| formula | symmetry | theory | remark | elastic stiffness coefficient c11 [GPa] | elastic stiffness coefficient c12 [GPa] | elastic stiffness coefficient c13 [GPa] | elastic stiffness coefficient c33 [GPa] | elastic stiffness coefficient c44 [GPa] |
|---|---|---|---|---|---|---|---|---|
| La3Pd2 | I4/mmm | SevenNet-l3i5 (machine-learned potential) | doubtful: it relaxed to a cell whose proportions differ from the given one's by over 8% | 73.52 | 30.81 | 30.42 | 73.26 | -1.06 |